Dy4SnTe3 in #139 by r2SCAN -> enthalpy of formation -1.43 eV/atom
Ag16Cd7PdGe8Te8Se24 in #8 by r2SCAN+rVV10 -> atomic volume 26.9 Å³/atom
orthorhombic Y2Mo3O12 in #60, Ti_Y defect by the study of a defect in HSE06 (with r2SCAN's lattice and size correction) -> donor ionisation energy E_C − E_D calculated with HSE06 1.97 eV, E_A − E_VBM of the defect (HSE06) 5.24 eV, deepest defect transition level measured from the nearer of the VBM and CBM (HSE06) 1.97 eV
Fe5Ge in P-3m1, (01-12) surface by r2SCAN -> electron work function 4.67 eV
clinopyroxene MgGeO3(110) slab in #15 by HSE06, as a correction to r2SCAN -> EA (HSE06) 3.59 eV, ionisation potential at the HSE06 level 8.18 eV
Cs4K2Au(107) slab in #139 by r2SCAN -> surface energy γ 0.08 J/m²
Hg7Cd24PtTe32 in P-42m, no spin by r2SCAN+rVV10 -> atomic volume 34.3 Å³/atom
Sr2GdMoO6 in P21/c by r2SCAN+U -> density ρ 6.14 g/cm^3, energy relative to the most stable decomposition products 10 meV atom⁻¹